{"compound": "RbPuBrCl3", "space_group": "C2/m", "method": "r²SCAN+U", "unsigned quadrupole coupling constant (QCC) of Br [MHz]": 88.2, "highest pure quadrupole resonance frequency of bromine [MHz]": 47.2}
{"compound": "titanium molybdenum boride (TiMo3B4)", "space_group": "Amm2, #38", "method": "r2SCAN", "absorption cross section per particle volume (C_abs/V) for a small sphere immersed in water, 400 to 700 nm [μm²/μm³]": 14, "absorption cross section per particle volume (C_abs/V) for a small sphere immersed in water, 700 to 1350 nm [μm²/μm³]": 4.8}
{"compound": "cesium zinc vanadium chloride (CsZnVCl6)", "space_group": "C2, #5", "method": "r²SCAN+U+rVV10", "magnetic moment [Bohr magnetons per atom]": 0.00}
{"compound": "cesium scandium bromide (Cs2ScBr5)", "space_group": "I4mm, #107", "method": "r²SCAN+rVV10 shifted to the HSE06 gap", "refractive index for 589 nm light polarised normal to the c axis": 1.77, "refractive index for 589 nm light polarised parallel to the c-axis": 1.76}
{"compound": "calcium titanium oxide (Ca2Ti3O8)", "space_group": "P63mc, #186", "method": "r2SCAN", "ΔH_f [eV/atom]": -3.31}
{"compound": "Cd3GeO5", "space_group": "P4/nmm, #129", "method": "r2SCAN", "average volume per atom [Å^3/atom]": 13.6}
{"compound": "intermetallic La6Co2Pt", "space_group": "P-31m, #162", "method": "r²SCAN+rVV10", "reflectance trough wavelength [nm]": 580, "reflectivity at the bottom of the spectral dip [%]": 51}
{"compound": "intermetallic Mg3Ag4Zn2In2", "space_group": "P-3m1, #164", "method": "r2SCAN", "CIELAB lightness L*": 88, "a* coordinate in CIELAB color space": 0.00, "yellowness (b*)": -4, "C* (CIELAB color)": 4}
{"compound": "lanthanum rhodium silicide (La2RhSi3)", "space_group": "Fmmm, #69", "method": "r2SCAN", "intraband plasma frequency [eV]": 1.84, "rms band velocity at the Fermi level [×10⁵ m/s]": 3.50, "ρ·λ [×10⁻¹⁶ Ω m²]": 53.9, "ω_p,min [eV]": 1.62, "largest intraband plasma frequency [eV]": 2.08, "resistivity × MFP along the best axis [×10⁻¹⁶ Ω m²]": 43.5}
{"compound": "rubidium strontium osmium oxide (Rb2SrOs2O7)", "space_group": "I4/mmm, #139", "method": "r2SCAN", "antiferromagnetic transition temperature [K]": 405, "mean-field critical temperature [K]": 707, "Θ_CW [K]": -616, "energy span of the magnon dispersion [meV]": 172, "speed of the fastest magnons [km/s]": 60}
{"compound": "NbRhPdCu", "space_group": "I-4m2", "method": "r2SCAN", "average volume per atom [Å^3/atom]": 14.4}
{"compound": "intermetallic Ba3ZnIn", "space_group": "Cmcm, #63", "method": "r²SCAN+rVV10", "occupation n_5p per Ba atom": 6.0, "occupied Ba 5p band center relative to the Fermi level [eV]": -14.25, "occupation n_3d per Zn atom": 10, "occupied Zn 3d band center relative to the Fermi level [eV]": -7.23, "occupation n_5s per In atom": 1.7, "occupied In 5s band center relative to the Fermi level [eV]": -4.98}